Mn3CaO6 [P21/c] / r2SCAN+U / second-order elastic constant C44 60.3 GPa / second-order elastic constant C55 63.7 GPa / second-order elastic constant C66 68.5 GPa / second-order elastic constant C15 -2.6 GPa / second-order elastic constant C25 -3.0 GPa / second-order elastic constant C35 1.9 GPa
ZrSeS [P21/m] / r2SCAN+rVV10 / second-order elastic constant C11 128 GPa / second-order elastic constant C12 26.1 GPa / second-order elastic constant C13 8.8 GPa / second-order elastic constant C22 128 GPa / second-order elastic constant C23 7.9 GPa / second-order elastic constant C33 34.5 GPa
tetragonal AISe / r2SCAN+rVV10 / second-order elastic constant C11 64.5 GPa / second-order elastic constant C12 48.6 GPa / second-order elastic constant C13 49.0 GPa / second-order elastic constant C33 61.6 GPa / second-order elastic constant C44 16.3 GPa / second-order elastic constant C66 19.5 GPa
NaCu2(SeO4)2(OH)2 [C2/m] / r²SCAN / second-order elastic constant C11 73.3 GPa / second-order elastic constant C12 31.6 GPa / second-order elastic constant C13 30.0 GPa / second-order elastic constant C22 82.6 GPa / second-order elastic constant C23 38.9 GPa / second-order elastic constant C33 79.2 GPa
CaTiMoP3O12 [R3c] / r2SCAN+U / second-order elastic constant C11 197 GPa / second-order elastic constant C12 98.7 GPa / second-order elastic constant C13 92.9 GPa / second-order elastic constant C33 179 GPa / second-order elastic constant C44 59.2 GPa / second-order elastic constant C14 -3.6 GPa
NbSr6O8 [Fm-3m] / r²SCAN / second-order elastic constant C11 180 GPa / second-order elastic constant C12 51.2 GPa / second-order elastic constant C44 52.6 GPa
WLaSr2O6 [C2/m] / r2SCAN+U / second-order elastic constant C46 -15.8 GPa
Y3Ca3Si4 [Amm2] / r²SCAN / second-order elastic constant C11 97.6 GPa / second-order elastic constant C12 41.8 GPa / second-order elastic constant C13 33.1 GPa / second-order elastic constant C22 138 GPa / second-order elastic constant C23 22.8 GPa / second-order elastic constant C33 133 GPa
Cu2SiSe3 [Cmc21] / r²SCAN / second-order elastic constant C11 118 GPa / second-order elastic constant C12 53.0 GPa / second-order elastic constant C13 40.7 GPa / second-order elastic constant C22 116 GPa / second-order elastic constant C23 41.7 GPa / second-order elastic constant C33 141 GPa
Cs2Ni3S4 [Fmmm] / r²SCAN / second-order elastic constant C44 0.8 GPa / second-order elastic constant C55 14.5 GPa / second-order elastic constant C66 19.1 GPa
NbTa2O7F [Cmmm] / r²SCAN / second-order elastic constant C44 71.8 GPa / second-order elastic constant C55 70.2 GPa / second-order elastic constant C66 126 GPa
PbK2F4 [Pbam] / r²SCAN / second-order elastic constant C11 64.4 GPa / second-order elastic constant C12 20.5 GPa / second-order elastic constant C13 30.7 GPa / second-order elastic constant C22 33.2 GPa / second-order elastic constant C23 30.0 GPa / second-order elastic constant C33 65.6 GPa
V3C [Cmcm] / r²SCAN / second-order elastic constant C11 479 GPa / second-order elastic constant C12 132 GPa / second-order elastic constant C13 171 GPa / second-order elastic constant C22 412 GPa / second-order elastic constant C23 194 GPa / second-order elastic constant C33 457 GPa
CuYCaAs2 [P63mc] / r²SCAN / second-order elastic constant C11 155 GPa / second-order elastic constant C12 47.9 GPa / second-order elastic constant C13 39.1 GPa / second-order elastic constant C33 104 GPa / second-order elastic constant C44 47.1 GPa
Ag2BiAlS4 [Pmn21] / r²SCAN / second-order elastic constant C11 111 GPa / second-order elastic constant C12 48.3 GPa / second-order elastic constant C13 50.8 GPa / second-order elastic constant C22 51.9 GPa / second-order elastic constant C23 25.1 GPa / second-order elastic constant C33 69.3 GPa
C10H10F4N3NbO [Cc] / r2SCAN+rVV10 / second-order elastic constant C46 -2.5 GPa